a-InGaZnO (In:Ga:Zn = 2:1:3), In atom (bonded to 5 O; 2.97 Å from the defect) at interstitial H (charge +1; as a hydroxyl; nearest metals Ga at 2.2 Å, Zn at 2.4 Å, Zn at 2.6 Å, Ga at 2.9 Å and In at 2.9 Å)
functional: r2SCAN
remark: not checked against measurements; a learned potential made the glass; without the cell's charged background, about 0.2 eV higher per unit of positive charge; with the core hole its sign may differ
initial-state In 1s binding energy relative to the average for indium in the defect-free film: 0.20 eV
change in the atom's initial-state In 1s binding energy on introducing the defect: 0.11 eV

interstitial Ag atom in amorphous hydrogenated silicon carbonitride, a-SiCN:H, containing 39 at.% H, net charge +1, Fermi energy at midgap, cell average over ground-state sites
functional: DD-PBE0 on r2SCAN geometries
remark: not checked against measurements; the glass is a bond-switching model; the glass settled further in some cells
formation energy with μ_Ag set to the energy of an isolated Ag atom: -0.47 eV

GeSe (amorphous), reaction Ge-Se + H2 → Ge-H + H-Se of one molecule with one Ge-Se bond, scission of a representative 2.52 Å bond, with 3 Se around the attacked germanium and 2 Ge subtending 109° at the leaving selenium
functional: r2SCAN on r2SCAN+rVV10 geometries
remark: barely checked against measurements; a learned potential made the glass; probably about 0.2 eV too low, to judge by coupled cluster on molecules; the attacked bond doesn't fully break
barrier height from the molecule's lowest-energy configuration adjacent to the bond: 1.44 eV

c-boron nitride, B-site vacancy, μ$_{tot}$(q = -2) = 1 μB, μ$_{tot}$(q = -3) = 0 μB
functional: r2SCAN
remark: such barriers missed their lab check, and real ones can be far lower
classical activation energy for electron capture at charge -2, from the CC diagram: 0.93 eV
Marcus barrier for electron capture in charge state -2: 1.50 eV